formula	space group	case	functional	result
GeTi<sub>3</sub>O<sub>8</sub>	Immm, No. 71	-	WC	electron effective mass 0.76 mₑ
macedonite (PbTiO<sub>3</sub>)	-	at 4 gigapascals	AM05	theoretical smallest valence-to-conduction band gap at the same k-point 1.752 eV
YbNbO<sub>4</sub>	Cmmm, No. 65	-	MACE-MPA-0 (machine-learned potential)	heat of formation -2.64 eV per atom
Cd<sub>3</sub>SeTe<sub>2</sub>	I-4m2, No. 119	-	MACE-MPA-0+D3(BJ) (machine-learned potential)	cell volume per atom 32.9 Å³ per atom